Simulation summary

GaAs; r²SCAN; formation energy per atom: -0.5 eV atom⁻¹ [measured: formation enthalpy = -71 kJ/mol (298 K)]